β-gallium oxide (C2/m), carbon–hydrogen defect pair (C<sub>O</sub>–H<sub>i</sub>), charge -1, on the O site with 3 Ga at 1.84 to 1.94 Å, atom: O with 4 Ga at 1.83 to 2.19 Å, 2.8 Å from the defect by PBEsol ΔSCF on r2SCAN geometries (remark: such values missed their lab check) -> O 1s XPS chemical shift vs. the equivalent site in the defect-free crystal -0.87 eV, O 1s core-level shift with respect to the site-averaged pristine bulk value -0.76 eV
atomic Si adsorbed on Ni/Si-terminated NiSi(111) precovered with 2.6 Si per nm², 1.54 nm² cell by rev-vdW-DF2 -> total net Bader charge summed over the adsorbate atoms 0.12 e, Δφ on adsorption 0.02 eV, ω<sub>max</sub> of the adsorbate (harmonic) 234 1/cm
near-interface trivalent silicon (two N back bonds, one O back bond), Si<sub>2</sub>N<sub>2</sub>O on Si(001), 3.5 Å into the amorphous Si2N2O from interface 1, total charge 0, reaction: Si• + HF → Si-F + H by DFT-HSE06 (remark: one path at one site in one model; the released atom ends up bonded, not free; an end point may not be fully relaxed; not checked against measurements) -> formation energy of the initial state from the neutral dangling bond and gas-phase HF 0.11 eV, E<sub>TS</sub> − E(DB⁰) − E(HF, gas) 1.09 eV, energy of the final state with respect to the neutral dangling bond plus free HF -0.43 eV, reaction energy from isolated reactants to isolated products -0.65 eV
gaseous BrCN, name: cyanogen bromide by ωB97M-V//ωB97X-D3(BJ) -> ground-state 2S + 1 value 1
a free-standing (100) film of 6 cation layers cut from rock salt (Fm-3m) MgO, bare by LDA on r2SCAN+rVV10 geometries (remark: not checked against measurements) -> E<sub>surf</sub> (mean of both faces) 1.20 J/m^2, energy relative to the bulk rock salt (Fm-3m) phase 218.0 meV per cation, magnitude of the vacuum-level offset between the two faces 0.01 eV
CaZrO<sub>3</sub> perovskite, (001) film at +3% biaxial strain, space group Cc, pseudocubic axes a ≤ b by DFT (LDA) (remark: the same calculation in PBEsol on the r2SCAN+rVV10 structure missed its lab check) -> ε<sub>∞</sub> along a 4.54, ion-clamped dielectric constant along b 4.54, optical dielectric constant along the c axis 4.52
wurtzite zinc oxide (P6<sub>3</sub>mc), carbon atom occupying an oxygen lattice site, charge +1, spin 3/2, about C3v symmetry, nucleus: Zn with 4 O at 1.96 to 1.98 Å, 3.8 Å from the atom with the most spin, mean of 3 alike by PBEsol on HSE06 geometries (remark: this charge is never the stable one) -> eQV_zz/h (⁶⁷Zn) -2.46 MHz, N↑ − N↓ in the atom's Voronoi cell 0.000 electrons
SiMe3(NHSiMe3) adsorbed on fluorinated monoclinic ZrO2(-111), with 18.0 F per nm², coverage 0.75 per nm², intact by r2SCAN+rVV10 (remark: not checked against measurements; the surface is metastable, as it has a lower form; a bond of the surface opens) -> adsorption energy (negative if bound) -0.85 eV
fivefold-coordinated site on GaF<sub>3</sub>(01-12), reaction Ga* + F* + CH4(g) → Ga(CH3)* + HF(g) at a top Ga atom (originally bonded to 5 F), 2.01 nm² cell by RPBE//r2SCAN+rVV10 (remark: not checked against measurements; a state may be metastable) -> ΔE<sub>rxn</sub> for the ligand-uptake step 1.68 eV
amorphous oxide of In and Zn in the atomic ratio 1:1, In atom (bonded to 6 O; 3.81 Å from the defect) at interstitial H (charge -1; as H on metal; nearest metals Zn at 1.7 Å, Zn at 1.8 Å, In at 2.8 Å, Zn at 2.9 Å and Zn at 3.1 Å) by DFT-r2SCAN (remark: such values missed their lab check, which had only other elements; a learned potential made the glass; usually not the lowest form at this charge) -> indium-115 quadrupolar coupling C_Q 100 MHz, quadrupolar asymmetry parameter η<sub>Q</sub> 0.82
hafnium oxide (Pca2<sub>1</sub>), cerium atom occupying a hafnium lattice site by r2SCAN with HSE06 band edges (remark: the carriers may be the host's own; a charge may not be stable; a further charge may be stable; not checked against measurements) -> lowest stable charge state -2 e
Si0.5Ge0.5(100)-(2×1), with one H on each dimer atom, etch step (*Ge)2(*GeH)SiF + HF(g) + H2O(g) → (*Ge)2SiF2 + *GeH2 + H2O(g) (HF breaking the Si-Ge dimer bond, with H2O as the proton's relay), at a site where one Si atom starts bonded to F at 1.61, Ge at 2.38, Ge at 2.39, Ge at 2.45 Å, 1.22 nm² cell by HSE06-D3(BJ)//r2SCAN+rVV10 (remark: not checked against measurements; one random arrangement of the alloy) -> total adsorption energy of both molecules before reaction, negative if bound -0.79 eV, energy of the separated products relative to the separated reactants -1.28 eV, reaction energy before product desorption, relative to the separated reactants -1.47 eV, energy change on desorption of the gaseous product 0.19 eV
interface of fcc Rh and C11b WSi<sub>2</sub> with Rh(111) ∥ WSi<sub>2</sub>(110), listed from the bottom up, matched at 3:1 surface cells, strained by up to 1.7%, close-packed rows parallel by r2SCAN + Landauer transport (remark: this method missed its lab check on sharp joins of pure metals; an idealized interface; sensitive to the cell, as the crystal has few channels; it has moments that may be an artifact) -> RA product 10.1 fΩ m², mean electron reflection probability for incidence from the lower Rh 96.9 %, ⟨R⟩ from the top WSi<sub>2</sub> side 46.7 %, conductance per area from the Landauer formula 0.07076 ×10¹⁵ S/m²
2H-WS<sub>2</sub> (P63/mmc) with 6.25% of the S atoms replaced by As (2.3×10²¹ cm⁻³), bulk layered crystal, periodic array of neutral dopants, at the undoped r2SCAN+rVV10 lattice, no spin-orbit coupling by HSE06 on r2SCAN+rVV10 geometries (remark: this method missed its lab check) -> optical effective mass along c of the undoped host in the rigid-band approximation at the same hole concentration 1.11 mₑ, m*<sub>opt</sub> ⊥ c (rigid-band model of the undoped host at the same hole density) 0.677 mₑ
amorphous Si<sub>3</sub>N<sub>4</sub> surface with 4.3 F/nm² and 4.3 NH/nm², etch step (*N)2SiF2 + FNO(g) → (*N)SiF3 + *N(NO) (FNO breaking the Si-N back bond; once the site has reacted with 1 HF), at the Si that starts bonded to F at 1.58, F at 1.58, N at 1.72 and N at 1.74 Å, whose 1.72 Å bond breaks, 1.16 nm² cell by HSE06-D3(BJ)//r2SCAN+rVV10 (remark: one patch of a glass that a learned potential made; one site of one small amorphous model; the surface is metastable, as it has a lower form) -> calculated thin-slab energy gap before the reaction step, taking surface states into account 5.04 eV, highest occupied level of the slab relative to the vacuum level before reaction -6.97 eV, slab LUMO energy vs. vacuum before the reaction step -1.93 eV
splitting of adsorbed Ta(NH<sub>3</sub>)Br<sub>3</sub> into adsorbed Ta(NH<sub>2</sub>)Br<sub>3</sub> and one hydrogen adatom on the nitrogen-terminated (10-11) plane of epsilon-phase TaN by rev-vdW-DF2 -> length of the breaking N-H bond in the transition state 1.38 angstrom, magnitude of the TS imaginary frequency with the slab atoms held fixed 1330 1/cm, q<sub>Bader</sub>(ads) at the TS -0.35 e, ZPE difference between transition state and initial state -0.19 eV
isolated neutral Li–Cr atom pair, lowest electronic state found, head-on collision, by centre-of-mass energy by scalar-relativistic ωB97M-V (remark: not checked against measurements) -> distance of closest approach at 1 eV 1.676 angstrom, distance of closest approach at 3 eV 1.459 angstrom, distance of closest approach at 10 eV 1.136 angstrom, distance of closest approach at 30 eV 0.871 angstrom, distance of closest approach at 100 eV 0.620 angstrom, distance of closest approach at 300 eV 0.4178 angstrom
gamma-brass Zn<sub>11</sub>Ni<sub>2</sub> by r2SCAN+rVV10//rev-vdW-DF2 (remark: not checked against measurements) -> harmonic ΔG of formation at 200 °C -0.155 eV atom⁻¹, harmonic ΔG of formation at 300 °C -0.152 eV atom⁻¹, harmonic ΔG of formation at 400 °C -0.149 eV atom⁻¹
nitrogen substituting for oxygen in amorphous indium gallium zinc oxide (In:Ga:Zn = 2:1:1), charge 0, with N bonded to Ga at 1.93 Å, In at 2.12 Å, In at 2.25 Å by DFT-r2SCAN (remark: a learned potential made the glass) -> QTAIM charge of that N atom -1.15 e
scission of surface-bound RuO(OH) into surface-bound RuO and OH on Ru(0001) by harmonic transition-state theory on rev-vdW-DF2 (remark: this method missed its lab check on barriers) -> log10 of the forward rate constant in s⁻¹ at 200 °C 5.4, log10 of the forward rate constant in s⁻¹ at 300 °C 6.7, log10 of the forward rate constant in s⁻¹ at 400 °C 7.6, log₁₀(k_−1/s⁻¹), reverse step, per site with θ = 1 for each reacting adsorbate, T = 300 °C 8.3
isolated neutral Zr–Ta atom pair, lowest electronic state found, positive if the Ta end is positive by scalar-relativistic r2SCAN -> electric dipole moment μ(r = 0.8 Å) -0.07 D, electric dipole moment μ(r = 0.9 Å) -0.52 D, electric dipole moment μ(r = 1 Å) -0.33 D, electric dipole moment μ(r = 1.1 Å) -0.37 D, electric dipole moment μ(r = 1.2 Å) -0.35 D, electric dipole moment μ(r = 1.3 Å) -0.32 D
the gas-phase dissociative ionization e⁻ + BH2(OH) → BH(OH)⁺ + H + 2 e⁻ by CCSD(T)//ωB97X-D3(BJ) (remark: not checked against measurements) -> thermodynamic energy threshold E<sub>thr</sub> at 0 K 11.38 eV
(110)-oriented silicon with hydrogen surface termination outside the reaction site, band of the scissor of SiH2 bonded to Cl and Ge (one mode per cell) at the reacting site before the step SiH2Cl* → SiH* + HCl(g) (at two bonded surface atoms (Ge-SiH2Cl and Ge-H)), 1.3 nm² cell by rev-vdW-DF2 (remark: not checked against measurements) -> IR intensity per cell with the field normal to the surface 5.2 km/mol
electron-induced dipolar dissociation of gaseous MoF<sub>3</sub>Cl<sub>3</sub> into Cl⁻ and MoF<sub>3</sub>Cl<sub>2</sub>⁺ by ωB97M-V//ωB97X-D3(BJ) (remark: not checked against measurements) -> thermodynamic energy threshold E<sub>thr</sub> at 0 K 7.49 eV